Simulation summary

Compound, Symmetry, System, Functional, γ_surf [J m-2]
tetragonal LaNRh2Si2 (101), I4/mmm, a half layer of La termination above Rh, r2SCAN, 1.76
hexagonal Al4Zr5 (10-11), P63/mcm, a half layer of ZrAl termination above Zr, r2SCAN, 1.90
orthorhombic copper disulfide (101), Pnnm, S termination above Cu, r2SCAN, 0.29
monoclinic NaBr·2H2O (010), P21/c, H (out of HO) termination above O (out of HO) and H, r2SCAN+rVV10, 0.32
rhombohedral Rh3Se8 (11-20), R-3, a half layer of RhSe2 termination above Se, r2SCAN, 0.76
orthorhombic phosphorus (010), Pmna, P termination above P, r2SCAN+rVV10, 0.17
Ca3Pd2, R-3, "(11-26) surface, ending in Ca3Pd over Ca3Pd4", r2SCAN, 0.77
hexagonal AlLa3MgS7 (10-10), P63, a half layer of Mg termination above S, r2SCAN, 0.83
cubic AsTe (111), Fm-3m, a half layer of As termination above Te, r2SCAN+rVV10, 0.46
orthorhombic Al9Gd2Ir3 (100), Cmcm, GdIrAl2 termination above Al, r2SCAN, 1.83
monoclinic V2W5 (401), C2/m, V2W5 termination above V2W5, r2SCAN, 3.42
LaPdSb, P63/mmc, "(10-10) surface, ending in half a plane of La over PdSb", r2SCAN+rVV10, 1.45
orthorhombic Ce3Ge4Li4 (011), Immm, LiCe termination above Ge, r2SCAN, 1.01
tetragonal Ag2GeHgSe4 (001), I-42m, a half layer of Ag termination above 2 Se, r2SCAN+rVV10, 0.34
monoclinic Bi5Ir2O12 (10-1), C2/m, 2 O termination above Bi, r2SCAN, 0.36
trigonal AgScSe2 (10-12), P-3m1, Se termination above AgSc, r2SCAN, 0.35
orthorhombic CuS5Sn2Ti (010), Cmc21, S termination above S and Cu, r2SCAN+rVV10, 0.40
triclinic AsBiMnO5 (001), P-1, O termination above As, r2SCAN+U, 0.72
FeSi-type ruthenium monosilicide (110), P213, Si termination above RuSi, r2SCAN, 2.38
CsCl-type RuTi (100), -, a half layer of Ru termination above Ti, r2SCAN, 2.98
Ce3AlTiS7, P63, "(10-10) surface, ending in S over S and Ce", r2SCAN, 0.75
trigonal CaF6Zn2 (10-11), P-31m, F termination above F and Zn, r2SCAN, 0.56
orthorhombic Cd2GeP4 (100), Pnma, Cd2GeP2 termination above 2 P, r2SCAN, 0.61
orthorhombic AgPSe (100), Pnma, Se termination above Ag, r2SCAN, 0.22
NiCr2Se4, C2/m, "(40-1) surface, ending in half a plane of Ni over Se", r2SCAN, 0.66
Ba6Fe8S15, I4/m, "(100) surface, ending in half a plane of Ba over 2 S", r2SCAN, 0.67
tetragonal AgAs2In3S2 (114), P-4m2, AgAs2In3S2 termination above AgAs2In3S2, r2SCAN+rVV10, 0.60
monoclinic Ge3Yb2Zn3 (001), C2/m, Yb termination above Zn, r2SCAN, 1.04
orthorhombic B2Rh2Sr (010), Fddd, B termination above SrRh2, r2SCAN, 1.63
orthorhombic BaMnO2Se (010), Cmcm, Se termination above Ba, r2SCAN, 0.38
orthorhombic GePd2Sr2 (100), Fdd2, "a half layer of Ge termination above SrPd, SrPd, Ge and SrPd", r2SCAN, 0.85
orthorhombic AuBa8IrPt2 (001), Cmmm, a half layer of Ba2Au termination above Pt, r2SCAN, 0.53